| formula | symmetry | method | remark | formation energy from the elements [eV per atom] |
|---|---|---|---|---|
| lithium hexafluorotitanate | P3̄1m, No. 162 | PET-MAD-S 1.6 (machine-learned potential) | - | -3.53 |
| InHf₂N | P6₃/mmc, No. 194 | r²SCAN | - | -1.13 |
| SnMn₃ | P4mm, No. 99 | HSE | doubtful | -0.05 |
| Ti₂Hf₂CN₃ | P3̄m1, No. 164 | optB86b-vdW | - | -1.56 |